DFT results

When tetragonal ZnPtYGe2 [I-4m2, no. 119] is calculated with r2SCAN, the resistivity–mean free path product along the worst axis is 25.1 ×10⁻¹⁶ Ω m².

When ScHfAu2Ga2 [P-6m2] is calculated with r2SCAN, the resistivity–mean free path product along the worst axis is 25.3 ×10⁻¹⁶ Ω m².

We ran r2SCAN on orthorhombic Al6Cr [Cmcm, no. 63] and found that its resistivity–mean free path product along the worst axis is 40.9 ×10⁻¹⁶ Ω m².

When orthorhombic Ni3Zr2Si4 [Cmce, no. 64] is calculated with r2SCAN, the resistivity–mean free path product along the worst axis is 37.2 ×10⁻¹⁶ Ω m².

We ran r2SCAN on orthorhombic Zn2Pd5Sb [Fmm2, no. 42] and found that its resistivity–mean free path product along the worst axis is 24.4 ×10⁻¹⁶ Ω m².

When monoclinic Pd3Mg2Y2 [C2/m, no. 12] is calculated with r2SCAN, the resistivity–mean free path product along the worst axis is 17.0 ×10⁻¹⁶ Ω m².

We ran r2SCAN on Ag2Au6Sb [Cmmm] and found that its resistivity–mean free path product along the worst axis is 19.0 ×10⁻¹⁶ Ω m².

We ran r2SCAN on Y3Ag2Au [P4/mmm] and found that its resistivity–mean free path product along the worst axis is 14.6 ×10⁻¹⁶ Ω m².

We ran r2SCAN on tetragonal Ni4MgCa2Sb3 [P-4m2, no. 115] and found that its resistivity–mean free path product along the worst axis is 19.4 ×10⁻¹⁶ Ω m².

When orthorhombic BiAg5Mg6 [Immm, no. 71] is calculated with r2SCAN, the resistivity–mean free path product along the worst axis is 17.5 ×10⁻¹⁶ Ω m².

When Hf3Mn2Au [P4/mmm] is calculated with r2SCAN, the resistivity–mean free path product along the worst axis is 40.3 ×10⁻¹⁶ Ω m².

We ran r2SCAN on hexagonal CoTiSc [P-62m, no. 189] and found that its resistivity–mean free path product along the worst axis is 23.8 ×10⁻¹⁶ Ω m².

When LaPtZn [P-62m] is calculated with r2SCAN, the resistivity–mean free path product along the worst axis is 19.7 ×10⁻¹⁶ Ω m².

We ran r2SCAN on orthorhombic AlEr2Si2 [Immm, no. 71] and found that its resistivity–mean free path product along the worst axis is 25.7 ×10⁻¹⁶ Ω m².

When monoclinic Au8Mg3 [C2/m, no. 12] is calculated with r2SCAN, the resistivity–mean free path product along the worst axis is 15.1 ×10⁻¹⁶ Ω m².

We ran r2SCAN on monoclinic CuRh2Y2 [C2/c, no. 15] and found that its resistivity–mean free path product along the worst axis is 22.7 ×10⁻¹⁶ Ω m².

When monoclinic Y6NS5 [C2/m, no. 12] is calculated with r2SCAN, the resistivity–mean free path product along the worst axis is 23.4 ×10⁻¹⁶ Ω m².

We ran r2SCAN on tetragonal FeCrNb2 [P4/mmm, no. 123] and found that its resistivity–mean free path product along the worst axis is 9.32 ×10⁻¹⁶ Ω m² and its degree of transport spin polarisation is -4 %.

When tetragonal AlV3 [P4/mmm, no. 123] is calculated with r2SCAN, the resistivity–mean free path product along the worst axis is 30.2 ×10⁻¹⁶ Ω m².

We ran r2SCAN on tetragonal Rh9FeTa2 [P4/mmm, no. 123] and found that its resistivity–mean free path product along the worst axis is 13.7 ×10⁻¹⁶ Ω m² and its degree of transport spin polarisation is -4 %.

When trigonal CdBi2Ba3O9 [P-3m1, no. 164] is calculated with r2SCAN, the resistivity–mean free path product along the worst axis is 158 ×10⁻¹⁶ Ω m².

We ran r2SCAN on tetragonal Sn6Ir4Ba [I-42m, no. 121] and found that its resistivity–mean free path product along the worst axis is 99.5 ×10⁻¹⁶ Ω m².

We ran r2SCAN on hexagonal La5Ge3Se [P63/mcm, no. 193] and found that its resistivity–mean free path product along the worst axis is 66.4 ×10⁻¹⁶ Ω m² and its degree of transport spin polarisation is 79 %.

We ran r2SCAN on CaLaNi2In4 [Amm2] and found that its resistivity–mean free path product along the worst axis is 20.1 ×10⁻¹⁶ Ω m².